Compound & Space group & Case & Theory & Remark & Result \\
\hline
ordered W₀.₇₅Mo₀.₂₅Te₂ & Pmm2 & neutral vacant W site (VW) (site 1 of 3), 24-atom host supercell & r2SCAN meta-GGA & - & calculated HOMO-LUMO gap 0.000 eV \\
hafnia (HfO₂) & P-3m1 & Se-for-O substitution (SeO), 1 out of 18 & DFT-LDA & doubtful: it includes the strain energy of another functional's geometry & substitutional energy 3.74 eV \\